Calculated properties

- tetragonal ScTaVO6 (P4_2nm, #102): r²SCAN+U shifted to the HSE06 gap refractive index perpendicular to the c axis at 589 nm 2.34, RI at 589 nm (along c) 2.36
- K2LaYTe4 (P2/m): r²SCAN+rVV10 K 3p electron count per atom (filled states) 6.0, occupied K 3p band center relative to the valence band maximum -13.57 eV, La 5d electron count per atom (filled states) 1.8, La 4f electron count per atom (filled states) 0.2, occupied La 4f band center relative to the valence band maximum -0.85 eV, Y 4d electron count per atom (filled states) 1.8
- monoclinic C10H10N4O6Zn (P2_1/c, #14): r²SCAN + SOC electronic band gap at the r2SCAN+SOC level 2.73 eV
- Cs3InGa8 (I-4m2): r2SCAN meta-GGA E_hull 0.0 meV per atom, cohesive energy 2.50 eV per atom, density ρ 5.42 g/cm^3